Relaxed structures from a DFT study of these cases:
- C on O's site with added F near the interface of amorphous SiO2 on amorphous InGaZnO4
- C on O's site near the interface of amorphous SiO2 on amorphous InGaZnO4

They can include metastable forms and reference structures, such as a clean host or a free molecule. Learned potentials proposed many of the starting structures, and made any amorphous part.

A periodic cell (CGa20In20O149Si35Zn20, charge +4), relaxed in HSE06:
245
Lattice="11 0 0 0 11 0 0 0 26.3236" pbc="T T T"
Si 9.254 10.048 0.102
O 7.597 10.105 0.064
O 4.688 10.267 0.155
O 6.69 1.885 0.372
Zn 8.739 2.114 0.442
O 9.883 0.525 0.453
Zn 0.536 5.726 0.492
O 1.8 7.318 0.489
O 1.967 2.248 0.649
O 4.595 3.694 0.583
Ga 6.219 0.159 0.722
O 1.988 10.194 0.74
In 5.437 5.773 0.931
O 9.623 5.994 0.932
O 6.654 7.51 1.159
O 9.826 9.104 1.258
In 0.737 0.704 1.496
In 8.642 7.514 1.783
Zn 2.967 3.479 1.895
Ga 1.47 8.579 1.853
O 9.19 3.204 1.969
O 1.193 4.663 2.095
O 6.294 10.811 2.511
Ga 10.785 3.615 2.723
O 4.526 5.591 2.749
O 3.062 8.591 2.85
Zn 4.874 9.458 2.82
O 0.37 7.473 2.922
O 0.511 1.963 3.12
O 6.163 2.924 3.136
O 0.774 10.18 3.134
Zn 8.001 2.561 3.292
O 3.856 0.009 3.526
O 3.521 2.955 3.659
O 8.441 8.509 3.653
Ga 5.6 4.541 3.819
O 7.246 5.493 3.777
Zn 0.999 5.837 3.787
Zn 3.832 7.066 3.825
Zn 7.744 10.354 3.782
In 5.277 1.329 4.027
O 8.75 0.988 4.135
Ga 2.402 10.155 4.067
O 10.509 4.48 4.388
O 5.39 8.235 4.398
In 10.451 8.619 4.351
Zn 7.086 7.31 4.492
In 10.797 0.88 4.752
O 2.51 6.226 4.997
Ga 2.809 2.397 5.206
O 6.53 0.002 5.313
In 8.56 4.831 5.32
O 1.869 0.813 5.417
O 7.367 3.132 5.583
O 5.02 4.859 5.606
O 2.266 9.187 5.572
O 10.168 10.125 5.679
O 0.043 7.201 5.839
Zn 5.487 9.421 5.925
O 4.532 2.042 5.976
O 8.133 6.747 6.119
In 8.059 1.235 6.288
Zn 0.082 3.776 6.296
Ga 1.811 7.59 6.328
O 10.12 2.02 6.391
O 2.056 3.675 6.393
Ga 3.344 5.196 6.452
Ga 5.812 3.504 6.715
O 9.71 4.842 7.135
O 4.272 10.219 7.233
In 2.171 10.631 7.248
Ga 9.944 6.687 7.264
Zn 6.631 6.519 7.355
O 2.919 6.673 7.502
O 6.227 8.391 7.545
Zn 10.485 9.71 7.541
Ga 4.8 0.966 7.58
O 6.35 1.942 7.751
O 6.743 4.712 7.846
O 1.322 8.762 7.923
O 4.067 4.136 7.982
O 8.052 10.84 8.042
O 9.374 8.243 8.086
O 3.076 1.429 8.261
Ga 7.778 9.048 8.311
O 0.466 0.179 8.358
Zn 10.476 1.811 8.394
Ga 2.514 3.193 8.461
O 0.257 6.32 8.704
O 8.684 2.349 8.875
O 0.695 3.381 8.928
Ga 7.874 3.97 9.091
In 4.78 9.22 9.196
Ga 7.271 1.069 9.295
In 1.87 7.378 9.348
O 5.417 0.259 9.426
Ga 10.758 4.863 9.641
Zn 4.977 4.261 9.781
O 5.647 6.314 9.764
C 4.634 7.054 9.829
O 8.881 5.342 9.859
O 2.917 10.128 9.885
O 7.449 8.57 10.09
Zn 0.973 10.125 10.092
O 3.318 3.125 10.334
O 3.56 6.527 10.266
In 3.615 1.009 10.415
O 6.626 3.39 10.362
Ga 8.097 6.858 10.713
O 10.364 10.808 10.815
O 7.597 0.618 11.079
O 1.438 8.369 11.243
O 0.552 5.073 11.326
In 8.632 9.808 11.451
Zn 2.002 3.647 11.64
O 9.458 7.748 11.593
O 9.574 2.743 11.684
Ga 10.554 1.197 12.01
O 1.313 1.802 12.14
In 7.548 2.482 12.05
O 7.201 6.365 12.231
O 3.906 0.355 12.346
In 0.281 7.028 12.424
O 4.785 8.385 12.358
Zn 10.552 4.012 12.77
Ga 5.537 6.723 12.799
O 5.636 2.515 12.904
In 2.767 9.037 12.874
O 4.346 5.368 13.164
O 7.592 9.332 13.319
Si 4.831 1.162 13.39
O 9.825 10.983 13.36
O 2.107 4.193 13.542
O 2.159 6.944 13.5
Zn 8.595 7.646 13.522
O 10.085 5.662 13.661
Ga 5.709 9.257 13.775
O 1.344 10.386 13.831
Si 2.869 5.566 13.916
O 10.519 8.413 13.882
O 5.915 0.117 13.959
In 1.719 1.759 14.236
O 8.128 2.055 14.167
O 10.738 2.636 14.201
Si 10.818 9.95 14.216
Zn 7.889 0.108 14.267
O 3.879 1.922 14.49
O 6.05 7.449 14.517
In 4.98 3.724 14.609
O 3.946 9.332 14.652
Si 9.376 2.579 15.085
O 6.427 4.931 15.188
Si 9.644 5.531 15.221
O 8.411 6.64 15.325
O 3.369 5.485 15.487
O 9.044 4.087 15.556
Si 6.776 6.425 15.577
O 10.354 10.202 15.756
O 1.69 1.794 16.225
O 10.883 5.826 16.177
Si 3.947 9.581 16.264
O 9.591 1.642 16.375
O 5.355 10.345 16.476
O 7.854 10.788 16.463
Si 9.466 0.083 16.767
O 2.686 10.408 16.783
O 4.33 3.636 16.864
Si 3.407 5.01 17.058
O 6.449 6.908 17.06
O 4.107 8.204 17.064
Si 6.465 0.108 17.322
O 6.137 1.703 17.29
Si 2.287 0.88 17.377
O 1.905 4.778 17.551
Si 0.436 5.485 17.657
Si 4.854 2.472 17.941
Si 5.129 7.297 17.923
O 3.639 1.454 18.091
O 4.246 5.933 18.07
O 0.584 6.928 18.347
O 9.817 10.742 18.279
O 10.424 4.514 18.447
O 1.219 0.742 18.562
O 6.529 10.542 18.819
Si 10.776 0.646 19.247
O 5.733 8.031 19.234
O 9.96 2.036 19.34
O 5.308 3.179 19.3
O 2.614 8.037 19.644
Si 10.244 3.561 19.748
Si 1.165 7.329 19.788
Si 5.883 9.524 19.913
O 4.358 9.895 20.305
O 3.1 3.966 20.404
O 0.177 8.362 20.527
O 0.615 3.496 20.578
Si 4.683 3.846 20.637
O 9.047 4.137 20.686
O 1.347 5.99 20.652
O 0.001 10.976 20.68
O 5.24 5.354 20.836
Si 3.329 8.798 20.89
Si 1.743 4.497 21.08
O 6.728 9.642 21.267
Si 0.581 9.665 21.411
O 2.18 9.615 21.675
O 4.054 7.64 21.788
O 4.986 2.934 21.928
Si 4.985 6.35 22.088
Si 8.792 3.933 22.267
O 7.522 2.998 22.535
O 6.441 6.866 22.515
O 1.881 4.511 22.681
O 6.108 0.775 22.818
Si 6.786 10.307 22.765
O 10.158 3.372 22.916
O 8.876 7.969 22.869
O 10.902 9.626 22.854
Si 6.095 2.371 22.956
O 8.534 5.344 23.075
O 8.375 10.532 23.063
O 4.327 5.416 23.265
Si 7.844 6.812 23.263
Si 9.441 9.387 23.434
Si 2.899 4.898 23.852
O 6.105 9.359 23.858
O 5.71 2.82 24.481
Si 10.558 3.351 24.48
O 0.679 2.206 24.715
O 2.372 6.214 24.654
O 2.931 3.55 24.785
O 7.624 6.872 24.881
O 2.928 8.962 25.023
O 9.671 9.382 25.031
O 2.907 0.758 25.094
O 10.912 4.797 25.149
O 9.101 3.09 25.2
Si 2.175 2.217 25.347
In 8.724 5.171 25.62
Si 2.89 7.427 25.583
In 6.236 8.4 25.601
Si 3.141 10.342 25.873
Si 5.881 3.186 26.047
O 4.45 7.137 25.995
O 6.833 4.511 26.266

A periodic cell (CGa20In20O149Si35Zn20, charge +4), relaxed in HSE06:
245
Lattice="11 0 0 0 11 0 0 0 26.3236" pbc="T T T"
Si 9.363 10.057 0.112
O 4.701 10.221 0.203
O 7.709 10.02 0.26
O 6.716 1.814 0.356
Zn 0.546 5.683 0.41
O 9.937 0.531 0.506
Zn 8.756 2.097 0.466
O 1.986 2.345 0.631
O 4.63 3.645 0.587
O 1.659 7.37 0.569
O 1.982 10.271 0.746
Ga 6.251 0.101 0.767
O 9.642 5.937 0.862
In 5.494 5.704 0.976
O 6.753 7.394 1.146
O 10.108 9.029 1.132
In 0.824 0.796 1.525
In 8.792 7.511 1.723
Zn 2.918 3.601 1.894
Ga 1.011 8.63 1.901
O 9.084 3.176 2.026
O 1.081 4.676 2.095
O 6.147 10.714 2.539
O 4.312 5.491 2.643
Ga 10.69 3.599 2.747
Zn 4.604 9.449 2.708
O 2.744 8.55 2.845
O 10.966 7.473 3.106
O 0.657 10.267 3.092
O 0.474 1.996 3.176
O 5.986 2.705 3.164
Zn 7.849 2.499 3.296
O 3.663 0.007 3.499
O 8.195 8.454 3.485
O 3.418 3.143 3.721
O 6.928 5.272 3.687
Zn 0.857 5.855 3.73
Zn 3.639 7.005 3.676
Zn 7.636 10.284 3.747
Ga 5.216 4.287 3.771
Ga 2.247 10.047 4.042
O 8.657 0.897 4.09
In 5.235 1.096 4.133
Zn 6.771 7.15 4.097
O 5.162 8.194 4.277
O 10.378 4.485 4.396
In 10.698 0.66 4.655
In 9.819 8.144 4.773
O 2.393 6.152 4.94
Ga 2.707 2.329 5.172
In 8.395 4.777 5.199
O 1.76 0.76 5.394
O 6.493 10.857 5.357
O 7.301 3.021 5.579
O 4.902 4.77 5.586
O 2.082 9.13 5.594
O 8.148 6.804 5.681
O 9.976 9.95 5.724
Zn 5.373 9.263 5.933
O 4.421 1.953 5.979
O 0.018 7.047 6.078
Zn 10.926 3.684 6.229
Ga 1.802 7.482 6.246
In 8.035 1.13 6.273
O 10.085 1.892 6.31
O 1.942 3.587 6.42
Ga 3.246 5.072 6.413
Ga 5.717 3.419 6.688
O 9.503 4.758 7.137
Zn 6.722 6.484 7.058
O 4.178 10.188 7.142
In 2.131 10.572 7.179
O 2.86 6.572 7.44
O 6.263 8.26 7.408
Ga 10.032 6.482 7.534
Ga 4.74 0.833 7.623
Zn 10.457 9.575 7.576
O 6.709 4.721 7.713
O 6.247 1.872 7.765
O 4.024 4.032 7.954
O 9.274 8.081 8.107
O 8.022 10.794 8.064
O 1.353 8.759 8.171
O 0.439 0.095 8.3
Zn 10.458 1.719 8.319
Ga 7.689 9.004 8.251
O 3.033 1.309 8.394
Ga 2.473 3.098 8.471
O 8.673 2.316 8.763
O 0.315 6.089 8.823
Ga 7.92 3.981 8.895
O 0.662 3.239 8.999
Ga 7.24 1.093 9.283
In 1.98 7.17 9.317
O 5.393 0.186 9.525
Zn 5.006 4.201 9.72
Ga 10.743 4.667 9.813
O 8.878 5.302 9.85
O 5.883 6.24 9.887
C 4.84 6.946 9.915
In 5.045 9.178 10.049
Zn 1.036 9.903 9.979
O 3.748 6.32 10.121
O 7.35 8.645 10.093
O 6.693 3.332 10.229
O 3.345 3.146 10.341
In 3.584 1.045 10.515
O 3.02 10.034 10.559
Ga 8.066 6.854 10.674
O 10.511 10.771 10.798
O 7.675 0.656 11.056
O 1.465 8.172 11.135
O 0.614 5.04 11.404
In 8.726 9.847 11.394
O 9.465 7.779 11.481
O 9.717 2.787 11.601
Zn 2.121 3.708 11.694
Ga 10.691 1.214 11.924
In 7.661 2.558 11.969
O 1.437 1.836 12.155
O 7.293 6.445 12.293
O 4.949 8.53 12.269
O 4.09 0.519 12.424
In 0.304 7.044 12.413
In 2.804 9.21 12.673
Zn 10.627 4.03 12.825
Ga 5.633 6.831 12.845
O 5.793 2.673 12.947
O 4.413 5.517 13.165
O 9.915 0.077 13.31
O 7.658 9.43 13.266
Si 4.995 1.329 13.454
O 2.21 7.048 13.497
Zn 8.623 7.707 13.464
O 2.227 4.276 13.569
O 10.101 5.717 13.651
O 10.528 8.49 13.791
Ga 5.793 9.413 13.789
O 1.404 10.425 13.783
Si 2.933 5.686 13.925
O 6.051 0.259 14.037
O 8.261 2.155 14.095
Zn 8.022 0.209 14.202
In 1.828 1.825 14.242
O 10.852 2.729 14.243
Si 10.873 10.011 14.163
O 4.003 2.067 14.532
O 6.122 7.599 14.526
In 5.047 3.879 14.629
O 4.014 9.427 14.559
Si 9.461 2.659 15.079
O 6.498 5.08 15.183
Si 9.681 5.607 15.221
O 8.482 6.749 15.339
O 3.451 5.57 15.494
O 9.093 4.158 15.563
Si 6.848 6.565 15.592
O 10.386 10.256 15.699
O 1.748 1.851 16.222
O 10.939 5.885 16.16
Si 3.996 9.634 16.187
O 9.639 1.691 16.351
O 5.409 10.374 16.467
O 7.904 10.839 16.465
Si 9.514 0.13 16.738
O 2.742 10.468 16.712
O 4.393 3.715 16.886
O 4.126 8.246 16.98
Si 3.46 5.08 17.065
O 6.495 7.028 17.07
Si 6.511 0.157 17.315
O 6.186 1.755 17.289
Si 2.352 0.919 17.357
O 1.953 4.838 17.537
Si 0.484 5.548 17.645
Si 4.905 2.527 17.943
Si 5.142 7.387 17.899
O 3.699 1.495 18.07
O 4.286 6.014 18.076
O 9.893 10.787 18.242
O 0.635 6.997 18.319
O 10.472 4.587 18.447
O 1.296 0.757 18.549
O 6.56 10.607 18.825
Si 10.844 0.691 19.218
O 5.711 8.12 19.219
O 10.049 2.093 19.29
O 5.33 3.219 19.32
O 2.649 8.126 19.619
Si 10.282 3.616 19.736
Si 1.209 7.401 19.761
Si 5.889 9.599 19.914
O 4.37 9.992 20.307
O 3.107 3.993 20.425
O 0.207 8.421 20.498
O 0.623 3.586 20.61
O 1.409 6.063 20.622
O 0.038 0.035 20.661
Si 4.69 3.878 20.655
O 9.049 4.138 20.661
O 5.231 5.39 20.862
Si 3.354 8.874 20.88
Si 1.768 4.575 21.097
O 6.711 9.645 21.287
Si 0.603 9.718 21.394
O 2.198 9.67 21.675
O 4.082 7.713 21.77
O 4.985 2.963 21.945
Si 4.99 6.412 22.095
Si 8.795 3.925 22.242
O 7.522 2.995 22.515
O 6.46 6.911 22.498
O 1.895 4.638 22.698
O 6.094 0.773 22.809
O 10.908 9.662 22.826
Si 6.792 10.316 22.783
O 10.148 3.338 22.895
O 8.898 7.981 22.872
Si 6.098 2.369 22.951
O 8.54 5.344 23.046
O 8.387 10.561 23.017
Si 7.86 6.822 23.247
O 4.325 5.524 23.303
Si 9.448 9.418 23.403
Si 2.912 4.961 23.893
O 6.18 9.388 23.94
O 5.731 2.797 24.48
Si 10.582 3.31 24.451
O 0.736 2.196 24.675
O 2.973 3.568 24.75
O 2.383 6.199 24.812
O 7.624 6.849 24.861
O 9.668 9.447 24.997
O 2.982 0.787 25.125
O 10.922 4.774 25.081
O 2.917 8.955 25.094
O 9.146 3.035 25.205
Si 2.225 2.24 25.334
In 8.722 5.128 25.562
In 6.234 8.343 25.649
Si 2.843 7.452 25.739
Si 3.141 10.357 25.915
Si 5.904 3.13 26.05
O 4.407 7.164 26.176
O 6.869 4.447 26.263

A periodic cell (CGa20In20O149Si35Zn20, charge +5, net moment 1 μB), relaxed in HSE06:
245
Lattice="11 0 0 0 11 0 0 0 26.3236" pbc="T T T"
Si 9.337 10.007 0.089
O 7.68 10.015 0.236
O 6.712 1.85 0.298
Zn 8.756 2.063 0.296
O 9.898 0.503 0.425
Zn 0.642 5.703 0.367
O 4.579 10.31 0.355
O 1.763 7.364 0.518
O 1.956 2.313 0.588
O 4.62 3.694 0.551
Ga 6.237 0.129 0.674
O 1.879 10.263 0.707
In 5.51 5.748 0.98
O 9.76 5.955 0.951
O 6.864 7.381 1.112
O 10.103 9.024 1.127
In 0.723 0.828 1.474
O 9.199 3.261 1.769
Zn 2.982 3.532 1.839
Ga 1.103 8.664 1.759
In 8.851 7.475 1.875
O 1.226 4.714 2.062
Zn 4.627 9.546 2.531
O 6.143 10.907 2.476
Ga 10.741 3.715 2.622
O 4.471 5.57 2.749
O 2.786 8.662 2.785
Zn 7.948 2.64 3.033
O 0.136 7.533 3.01
O 0.452 2.08 3.086
O 6.119 3.03 3.093
O 0.614 10.322 3.118
O 3.429 2.711 3.532
O 7.265 5.614 3.604
O 8.431 8.611 3.593
Zn 0.945 5.904 3.703
Zn 3.696 7.121 3.672
Zn 7.664 10.424 3.693
Ga 5.676 4.653 3.826
In 5.179 1.403 3.906
O 3.89 10.784 3.939
O 8.66 1.11 3.955
Ga 2.228 10.101 4.025
O 5.24 8.297 4.159
O 10.424 4.581 4.292
Zn 6.957 7.468 4.326
In 10.671 0.894 4.63
In 10.371 8.642 4.583
O 2.437 6.274 4.95
Ga 2.703 2.321 5.138
O 6.49 0.102 5.182
In 8.521 4.995 5.22
O 1.701 0.796 5.374
Zn 5.019 9.774 5.406
O 1.705 9.148 5.495
O 7.256 3.317 5.562
O 5.038 4.968 5.622
O 9.835 10.252 5.692
O 4.407 2.043 5.955
O 7.802 6.842 5.991
O 10.942 7.172 6.009
In 7.951 1.372 6.098
O 1.946 3.669 6.242
Zn 10.965 3.826 6.178
O 10.017 2.075 6.274
Ga 3.249 5.122 6.325
Ga 1.733 7.548 6.376
Ga 5.676 3.363 6.703
Zn 6.359 6.089 6.913
O 4.056 10.248 6.962
O 9.578 4.892 7.098
In 1.98 10.582 7.153
O 2.876 6.555 7.451
Ga 10.011 6.646 7.515
Ga 4.684 0.808 7.641
O 6.313 1.75 7.593
Zn 9.839 9.962 7.617
O 3.99 4.012 7.826
O 6.559 4.524 7.99
Zn 10.465 1.805 8.245
O 9.191 8.137 8.185
O 1.477 8.765 8.168
O 7.889 10.501 8.183
O 0.282 0.08 8.292
O 6.003 7.507 8.258
O 2.932 1.323 8.414
Ga 2.466 3.146 8.408
Ga 7.518 8.751 8.567
O 8.645 2.182 8.742
O 0.651 3.317 8.847
O 0.348 6.256 8.807
Ga 7.918 3.844 9.022
C 5.039 7.268 9.133
Ga 7.189 0.983 9.253
In 2.172 7.214 9.336
O 5.373 0.294 9.378
O 4.258 8.241 9.414
Zn 5.09 4.112 9.604
O 4.835 6.158 9.649
Ga 10.808 4.766 9.684
O 8.938 5.19 9.876
Zn 0.948 9.791 9.894
O 6.675 3.112 10.254
O 3.258 3.319 10.285
O 7.348 8.417 10.376
In 3.003 1.229 10.649
In 4.922 9.849 10.696
O 2.74 10.182 10.839
Ga 8.142 6.654 10.858
O 10.486 10.564 10.882
O 7.571 0.469 11.078
O 1.548 7.969 11.183
O 0.552 4.97 11.378
In 8.68 9.725 11.504
O 9.696 2.583 11.613
Zn 2.144 3.858 11.734
O 6.862 5.854 11.811
O 9.37 7.596 11.845
Ga 10.698 1.056 11.945
O 4.46 0.612 12.032
In 7.664 2.397 11.98
O 1.449 1.809 12.089
O 4.924 8.49 12.326
In 0.308 6.889 12.443
Ga 5.579 6.694 12.682
Zn 10.55 3.895 12.756
In 2.649 9.03 12.836
O 5.916 2.652 13.068
O 4.341 5.433 13.189
Si 5.063 1.287 13.347
O 9.952 0.005 13.387
O 7.692 9.374 13.464
O 2.155 4.232 13.639
O 2.169 6.976 13.608
O 10.14 5.56 13.68
Zn 8.882 7.901 13.854
O 10.767 8.473 13.871
Ga 5.792 9.261 13.909
O 1.465 10.512 13.913
O 5.98 0.148 14.02
Si 2.911 5.616 14.011
O 8.286 2.044 14.168
O 10.86 2.635 14.232
Zn 7.963 0.159 14.333
In 1.814 1.822 14.298
O 3.943 1.978 14.32
Si 10.949 10.022 14.265
O 6.199 7.389 14.37
In 5.051 3.797 14.65
O 4.014 9.278 14.636
Si 9.498 2.55 15.123
Si 9.736 5.47 15.246
O 6.514 4.939 15.312
O 8.523 6.626 15.348
O 3.482 5.514 15.545
O 9.14 4.043 15.63
Si 6.866 6.449 15.56
O 10.397 10.149 15.787
O 0 5.818 16.151
O 1.844 1.89 16.287
Si 4.003 9.569 16.257
O 9.723 1.594 16.395
O 5.452 10.272 16.481
O 7.925 10.789 16.51
O 2.773 10.46 16.718
Si 9.538 0.049 16.815
O 4.383 3.616 16.881
O 6.508 7.098 16.968
Si 3.516 5.023 17.111
O 4.101 8.207 17.095
O 6.185 1.681 17.299
Si 6.521 0.088 17.353
Si 2.386 0.897 17.401
O 2.012 4.858 17.61
Si 0.52 5.522 17.657
Si 5.204 7.345 17.913
Si 4.924 2.468 17.972
O 4.425 5.927 18.076
O 3.727 1.433 18.157
O 0.587 6.978 18.328
O 9.893 10.697 18.32
O 10.517 4.519 18.404
O 1.303 0.667 18.549
O 6.575 10.556 18.862
O 5.8 8.05 19.236
Si 10.867 0.629 19.251
O 10.081 2.03 19.262
O 5.36 3.218 19.31
O 2.625 8.043 19.64
Si 10.334 3.552 19.694
Si 1.158 7.372 19.778
Si 5.906 9.534 19.942
O 4.368 9.898 20.272
O 3.162 4.099 20.411
O 0.191 8.427 20.513
O 0.691 3.514 20.552
Si 4.737 3.896 20.646
O 9.08 4.072 20.575
O 1.301 6.028 20.64
O 0.084 0.033 20.715
O 5.361 5.374 20.88
Si 3.351 8.8 20.879
Si 1.772 4.56 21.078
O 6.686 9.622 21.336
Si 0.627 9.697 21.429
O 2.221 9.61 21.696
O 4.091 7.648 21.766
O 4.987 2.942 21.916
Si 5.035 6.379 22.108
Si 8.813 3.909 22.156
O 7.542 2.981 22.459
O 6.448 6.944 22.608
O 1.896 4.603 22.683
O 6.106 0.786 22.833
O 10.181 3.362 22.821
O 8.899 7.993 22.795
Si 6.8 10.329 22.811
Si 6.117 2.386 22.925
O 8.568 5.353 22.86
O 10.933 9.652 22.865
O 8.401 10.563 23.018
Si 7.926 6.786 23.192
O 4.351 5.452 23.272
Si 9.452 9.401 23.382
Si 2.933 4.923 23.861
O 6.183 9.457 24.017
O 5.75 2.865 24.442
Si 10.577 3.349 24.381
O 0.7 2.205 24.636
O 2.967 3.538 24.73
O 2.445 6.189 24.772
O 7.787 6.789 24.823
O 9.612 9.359 24.985
O 2.931 0.764 25.084
O 9.116 3.088 25.095
O 10.931 4.785 25.075
O 2.956 8.967 25.076
Si 2.187 2.224 25.291
In 6.43 8.262 25.593
In 8.784 5.124 25.698
Si 2.931 7.447 25.676
Si 3.094 10.364 25.908
Si 5.903 3.184 26.014
O 4.496 7.182 26.118
O 6.876 4.483 26.28

A periodic cell (Ga20In20O150Si35Zn20), relaxed in r2SCAN:
245
Lattice="11 0 0 0 11 0 0 0 26.3236" pbc="T T T"
O 6.885 4.531 0.058
Si 9.383 10.124 0.118
O 7.73 10.132 0.237
O 4.696 10.327 0.252
O 6.728 1.893 0.367
Zn 0.629 5.769 0.396
O 9.963 0.612 0.465
Zn 8.753 2.148 0.511
O 2.002 2.412 0.601
O 4.603 3.686 0.61
O 1.754 7.428 0.582
O 1.957 10.312 0.708
Ga 6.268 0.183 0.811
O 9.748 6 0.92
O 10.156 9.111 1.125
O 6.96 7.52 1.204
In 5.741 5.812 1.337
In 0.845 0.885 1.535
Zn 2.919 3.785 1.82
In 8.977 7.559 1.922
Ga 1.094 8.742 1.857
O 9.016 3.326 2.004
O 1.087 4.775 2.067
O 4.109 5.567 2.598
O 6.166 10.739 2.561
Ga 10.643 3.754 2.707
Zn 4.562 9.544 2.675
O 2.734 8.679 2.881
O 0.062 7.551 3.04
O 0.453 2.152 3.12
O 5.859 2.777 3.141
O 0.604 10.359 3.088
Zn 7.738 2.653 3.287
O 3.58 0.146 3.388
O 6.731 5.425 3.377
O 3.285 3.312 3.68
Zn 3.586 7.098 3.711
O 8.385 8.523 3.669
Ga 5.019 4.336 3.754
Zn 0.902 5.921 3.756
Zn 7.68 10.315 3.798
O 8.58 1.04 3.983
Ga 2.211 10.2 4.103
In 5.214 1.109 4.153
Zn 6.805 7.286 4.151
O 5.141 8.267 4.17
O 10.359 4.642 4.367
In 10.61 0.873 4.592
In 10.284 8.545 4.739
O 2.344 6.303 5.009
Ga 2.596 2.408 5.093
In 8.334 4.881 5.093
O 1.672 0.808 5.316
O 6.486 10.866 5.322
O 7.246 3.15 5.492
O 1.544 9.143 5.481
O 4.882 4.904 5.57
O 9.778 10.252 5.742
O 7.797 6.721 5.756
O 4.294 2.057 5.878
Zn 5.32 9.294 5.867
O 10.893 7.096 6.144
O 10.082 2.072 6.241
In 7.988 1.213 6.266
O 1.86 3.681 6.312
Zn 10.871 3.863 6.266
Ga 3.173 5.101 6.382
Ga 1.696 7.569 6.471
Ga 5.606 3.428 6.638
O 3.919 10.348 6.653
Zn 6.352 6.395 7.018
In 1.892 10.585 7.156
O 9.342 4.831 7.25
O 5.918 8.191 7.35
Ga 4.565 0.815 7.538
O 6.171 1.819 7.494
O 2.858 6.537 7.495
Ga 9.859 6.624 7.605
Zn 9.776 9.93 7.683
O 6.537 4.677 7.822
O 3.993 3.986 7.874
O 7.883 10.673 8.004
Zn 10.482 1.76 8.232
O 9.001 8.156 8.187
O 1.544 8.71 8.186
O 2.834 1.234 8.334
Ga 7.269 8.918 8.304
O 0.226 0.007 8.358
O 8.603 2.158 8.449
Ga 2.486 3.068 8.481
Ga 8.028 3.903 8.634
O 0.633 3.272 8.815
O 0.21 6.203 8.856
O 5.285 0.287 9.217
Ga 7.033 1.142 9.155
In 2.1 7.065 9.4
Zn 5.195 4.405 9.536
Ga 10.821 4.654 9.739
Zn 0.948 9.67 9.937
O 6.723 3.052 9.983
O 8.962 4.772 10.049
O 6.906 8.812 10.116
O 3.179 3.056 10.281
O 3.484 5.524 10.335
O 6.27 5.958 10.353
In 3.004 1.063 10.734
O 3.819 6.941 10.741
In 5.242 9.943 10.742
O 2.968 9.974 10.774
O 7.553 0.469 10.895
O 10.467 10.432 10.918
Ga 7.993 6.076 10.996
O 1.271 8.03 11.118
In 8.601 9.55 11.147
O 0.612 4.964 11.389
O 9.892 2.424 11.539
O 9.168 7.41 11.461
Zn 2.484 4.263 11.568
In 7.819 2.385 11.693
Ga 5.389 6.712 11.819
O 4.665 0.649 11.977
Ga 10.794 0.864 12.038
O 1.53 1.473 12.243
O 5.014 8.517 12.341
In 0.128 6.892 12.404
Zn 10.677 3.813 12.674
O 7.193 6.026 12.749
In 2.735 8.832 12.692
O 6.05 2.704 12.897
O 7.655 9.418 13.051
O 4.529 5.625 13.158
Si 5.171 1.347 13.354
O 2.37 4.219 13.521
O 2.181 6.87 13.459
O 10.039 10.971 13.528
O 10.072 5.456 13.649
Zn 8.376 7.634 13.557
O 10.285 8.267 13.787
Zn 8.081 0.162 13.929
In 6.207 4.492 13.88
Ga 5.868 9.278 13.905
O 1.392 9.895 13.863
O 6.126 0.204 14.019
O 8.382 2.099 14.012
Si 3.075 5.624 13.979
O 10.97 2.711 14.234
O 4.035 1.865 14.314
In 2.022 2.141 14.259
Si 10.853 9.715 14.252
O 4.092 9.273 14.629
O 6.651 7.856 14.826
Si 9.573 2.514 15.042
Si 9.784 5.408 15.253
O 9.145 3.973 15.636
O 3.435 5.655 15.555
O 8.697 6.575 15.611
O 6.388 5.276 15.684
O 10.379 9.907 15.813
Si 7.071 6.711 15.885
O 0.15 5.632 16.078
O 9.785 1.467 16.249
Si 4.059 9.62 16.222
O 1.857 1.905 16.255
O 5.406 10.475 16.477
O 7.934 10.732 16.572
O 2.766 10.435 16.708
Si 9.552 10.941 16.733
O 4.427 3.656 16.953
Si 3.631 5.056 17.053
O 4.269 8.303 17.134
Si 2.448 0.913 17.339
Si 6.553 0.139 17.357
O 6.314 1.748 17.404
O 6.738 7.219 17.37
Si 0.644 5.485 17.608
O 2.134 4.859 17.66
Si 4.974 2.509 17.952
Si 5.267 7.405 18.032
O 3.809 1.41 18.096
O 4.473 5.993 18.082
O 0.659 6.985 18.231
O 9.966 10.727 18.267
O 10.607 4.568 18.45
O 1.382 0.74 18.542
O 6.54 10.543 18.867
Si 10.919 0.675 19.176
O 10.134 2.084 19.248
O 5.36 3.171 19.382
O 5.678 8.079 19.456
O 2.646 8.114 19.602
Si 10.373 3.596 19.722
Si 1.188 7.407 19.687
Si 5.869 9.613 20.003
O 0.185 8.447 20.416
O 4.339 10.007 20.382
O 3.154 4.096 20.47
O 9.108 4.106 20.614
O 1.334 6.079 20.587
O 0.092 0.066 20.655
O 0.684 3.567 20.659
Si 4.735 3.893 20.673
O 5.343 5.388 20.887
Si 3.339 8.84 20.882
Si 1.786 4.63 21.113
Si 0.591 9.712 21.361
O 6.689 9.739 21.377
O 2.172 9.605 21.692
O 4.037 7.665 21.781
O 4.976 2.993 21.996
Si 5.029 6.421 22.097
Si 8.814 3.965 22.198
O 7.535 3.035 22.483
O 6.456 7.01 22.525
O 1.915 4.766 22.716
O 10.889 9.676 22.792
O 6.096 0.848 22.944
O 10.15 3.396 22.902
O 8.549 5.415 22.905
O 8.879 8.05 22.866
Si 6.792 10.389 22.874
Si 6.115 2.453 23.006
O 8.396 10.64 23.068
Si 7.876 6.854 23.237
O 4.393 5.516 23.305
Si 9.444 9.47 23.418
Si 2.975 4.99 23.908
O 6.201 9.434 24.016
O 5.799 2.961 24.514
Si 10.586 3.383 24.462
O 0.74 2.255 24.649
O 3.012 3.56 24.692
O 2.517 6.21 24.885
O 7.679 6.842 24.854
O 9.694 9.482 25.004
O 2.969 0.805 25.091
O 10.952 4.848 25.075
O 3.017 8.97 25.117
O 9.157 3.104 25.233
Si 2.232 2.27 25.316
In 8.743 5.18 25.695
In 6.338 8.37 25.727
Si 2.991 7.474 25.809
Si 3.166 10.396 25.919
Si 5.9 3.236 26.115
O 4.539 7.218 26.296
